Calculated properties

V2IrRh5 (Amm2); r²SCAN+rVV10; density of states within about 0.4 eV of the Fermi level: 0.652 states/eV per atom
Hf5In2 (100) (C2/m), 6.3 Å thick; hybrid DFT (HSE06); calculated band gap: 0.00 eV
Ru3Pt4NiAl4 (Cm); DFT (r2SCAN); density of states within about 0.4 eV of the Fermi level: 0.686 states/eV per atom
MnFe5CoGe (Pm); hybrid DFT (HSE06) (remark: doubtful: it includes the strain energy of another functional's geometry); energy of formation: -0.04 eV per atom
La2NiPtO6 (P21/c), (010) surface, 11.3 Å film; DFT (r2SCAN); electron affinity: 5.12 eV
Fe2CoAl (F-43m), (110) surface, 4.0 Å film; DFT (r2SCAN); surface energy: 2.20 J/m²
In3Ga3Al2P8 (Pm), neutral In-on-Al antisite (site 2 of 2), 32-atom cell; DSH; calculated widest gap near the Fermi level: 2.029 eV; calculated gap between filled and empty levels: 2.029 eV
zinc titanium nitride (ZnTiN2) (I-42d), neutral titanium antisite on the zinc site (TiZn), 40-atom supercell, referenced to the pure elements; DFT-PBEsol; defect formation energy: -1.62 eV
SC16 gallium(III) arsenide, lithium atom occupying a gallium lattice site (LiGa), 1 out of 32; DFT-PBEsol; substitution energy: 0.18 eV
Ta2NbMo8 (001) (C2/m), 13.7 Å thick; HSE12s; density of states within about 0.2 eV of the Fermi level: 0.543 states/eV per atom
Sc5GeSe3S2 (Cm); HSE12s; calculated band gap: 0.00 eV
SrHgSn (Cmc2_1), neutral mercury vacancy (VHg), simulation box of 24 atoms; vdW-DF3-opt1; density of states within about 0.4 eV of the Fermi level: 0.324 states/eV per atom
In5AlNP5 (Cm); DFT (r2SCAN); lattice constant a: 20.92 Å; lattice constant b: 4.009 Å; lattice constant c: 6.962 Å
rubidium nickel tribromide (RbNiBr3) (P6_3/mmc), neutral interstitial fluorine (F(i)), simulation box of 30 atoms; DFT (r2SCAN) (remark: not the ground state); largest shift of a host atom: 0.228 Å
uranium oxysulphide (UOS) (P4/nmm), arsenic atom occupying a sulfur lattice site (AsS), 1 out of 8; optPBE-vdW (remark: doubtful); density of states within about 0.4 eV of the Fermi level: 1.688 states/eV per atom; spin polarisation near the Fermi level: 90.35 %
Sr2AuN (11-20) (R-3m), 3.8 Å thick; DFT-PBEsol; electron affinity: 1.98 eV